Calculated properties

Experiment gives Se (hexagonal, P3121) a band gap of 1.74 eV (300 K, direct). Se [P3221] was studied in RS-DDH, where its calculated energy band gap equals 2.38 eV.
Within TPSSh, CO2 [P4_2/mnm, #136] is found to have a calculated energy band gap of 8.01 eV.
Sc3MgO [Pm-3m] was studied in DFT-r2SCAN, where its calculated energy band gap equals 0.00 eV.
HfTi3Si2C6 [P3m1, #156] (+1.5% biaxial strain in the (0001) plane) was studied in DFT (LDA), where its calculated energy band gap equals 0.81 eV.
Na2HgSnSe2S2 [C2, #5] was studied in DFT-HSE06, where its calculated energy band gap equals 2.26 eV.
Rb6Au4BrCl [I4/mmm, #139] (on the lattice of Cs6Au4BrCl) was studied in DFT-r2SCAN, where its calculated energy band gap equals 1.46 eV.
Within WC, ScIr2Ga [Fm-3m, #225] (+2% biaxial strain in the (110) plane) is found to have a calculated energy band gap of 0.00 eV.
InGaTe2 [P3m1] was studied in HSE06+D3(BJ), where its calculated energy band gap equals 0.73 eV.